DFT results

[harmonic transition-state theory on r²SCAN+rVV10//rev-vdW-DF2] the reaction SiHOC(CF3)(CHC(CF3)(O))* → hfac* + SiH* on Ru(0001), hfac: hexafluoroacetylacetonate (remark: the same calculation in rev-vdW-DF2 missed its lab check on barriers): log10(k_f/s⁻¹) at 200 °C = 8.9, log10(k_f/s⁻¹) at 300 °C = 9.6, log10(k_f/s⁻¹) at 400 °C = 10.1, log10(k_rev/s⁻¹) at 300 °C, per site at unit coverages = 7.9
[harmonic transition-state theory on rev-vdW-DF2] the reaction MoCp2* → Mo(Cp)* + (Cp)* on Mo(321) (remark: this method missed its lab check on barriers; the barrier may be too low, as DFT didn't follow the whole path): log10(k_f/s⁻¹) at 200 °C = 10.6, log10(k_f/s⁻¹) at 300 °C = 11.0, log10(k_f/s⁻¹) at 400 °C = 11.3, log10(k_rev/s⁻¹) at 300 °C, per site at unit coverages = 6.4